Computed values

| Formula | System | Method | Remark | Core-level Hf 4f7/2 binding energy (from the vacuum level of the adsorbate-free surface, calibrated to one measured line) [eV] |
|---|---|---|---|---|
| α-cristobalite SiO2(101) with 4.9 single silanols per nm² | Hf atom (in Br3Hf; bonded to 3 Br, and to 2 O of the surface) of the adsorbed product of the step O-H* + HfBr4 → O-HfBr3* + HBr, coverage 0.61 per nm² | r2SCAN ΔSCF on r2SCAN+rVV10 geometries | its lab check passed, but had no case like this; its calibration, in a metal, may not carry over; the product may have lower forms; less sure for a transition metal in a compound | 23.10 |
| monoclinic HfO2(-111) hydroxylated to 2.3 bridged and 2.3 terminal OH groups/nm² | surface Hf atom (bonded to 6 O, and to O of the adsorbate; 1.6 Å below the adsorbate-free surface's top heavy atom; one of 2 alike) beside the adsorbed product of the step O-H* + Ti(OiPr)4 → O-Ti(OiPr)3* + iPrOH, surface coverage 0.76 nm⁻² | r2SCAN ΔSCF on r2SCAN+rVV10 geometries | its lab check passed, but had no case like this; its calibration, in a metal, may not carry over; the product may have lower forms; less sure for a transition metal in a compound | 21.44 |